First-principles data

Formula & Theory & Remark & Result \\
\hline
single Rh adatom on suspended graphene with one C vacancy, biaxially stretched by 4% & rev-vdW-DF2 on r2SCAN+rVV10 geometries & not checked against measurements; leaving the opening costs more & cross-layer diffusion barrier starting at the landing site 1.99 eV \\
single W adatom on a free-standing pristine hexagonal SiO$_{2}$ bilayer & r2SCAN+rVV10 & not checked against measurements; the top is a crossing of two electronic states; a lower site may be missing; a trap on the path costs more to leave; assumes that the spin changes freely & cross-layer diffusion barrier starting at the landing site 1.40 eV \\
one Ag atom on free-standing monolayer 1H-MoS2 with a 21.8° tilt boundary of pentagons and heptagons, with Mo-Mo bonds & HSE06+rVV10 on r2SCAN+rVV10 geometries & not checked against measurements & cross-layer diffusion barrier starting at the landing site 2.74 eV \\
one Ru atom on free-standing monolayer 1H-MoS2 with two neighbouring empty S columns & rev-vdW-DF2 on r2SCAN+rVV10 geometries & not checked against measurements; assumes that the spin changes freely; leaving the opening costs more & cross-layer diffusion barrier starting at the landing site 1.23 eV \\
Zr adatom on suspended graphene containing a divacancy (DV) & r2SCAN+rVV10 & not checked against measurements; leaving the opening costs more & cross-layer diffusion barrier starting at the landing site 2.36 eV \\
Ni single atom on freestanding 1H-MoS$_{2}$ (monolayer) with a 21.8° tilt grain boundary of 5-7 dislocation cores and S-S bonds & r2SCAN+rVV10 & not checked against measurements; a trap on the path costs more to leave; leaving the opening costs more & cross-layer diffusion barrier starting at the landing site 0.48 eV \\
one Al atom on free-standing monolayer GaSe with one Se vacancy in the upper face & r2SCAN+rVV10 & not checked against measurements; may not be converged; a trap on the path costs more to leave; from below, a trap on the path costs more to leave & E$_{a}$ for penetration of the sheet from above, from the landing site 1.78 eV; energy barrier for penetration through the sheet from below, measured from the landing site 1.35 eV \\
one Bi atom on a free-standing trigonal-prismatic (1H) NbS$_{2}$ monolayer missing one S atom from its upper face & rev-vdW-DF2 & not checked against measurements; from below, a trap on the path costs more to leave & E$_{a}$ for penetration of the sheet from above, from the landing site 4.78 eV; energy barrier for penetration through the sheet from below, measured from the landing site 3.95 eV \\